Calculated properties

clean (110) surface of molybdenum in comparison with amorphous SiO2 bearing 4.1 OH per square nanometer, initial uptake of MoO2Cl2 after the inhibitor benzotriazole (100 Pa; a full layer wherever it stays), precursor gas at 10 Pa by transition-state theory on rev-vdW-DF2//r2SCAN+rVV10 (no better than guessing on published processes) (remark: this method missed its lab check on sticking probabilities; first steps on ideal surfaces, not a film's selectivity; one patch of a glass that a learned potential made; the slab has a lower form; this approach missed its lab check on selectivity; uptake on Mo(110) may be too high; uptake on SiO2 may be too low) => log10 uptake rate on Mo(110) minus log10 uptake rate on SiO2 at 250 °C 7.8, log10 uptake rate on Mo(110) minus log10 uptake rate on SiO2 at 400 °C 7.0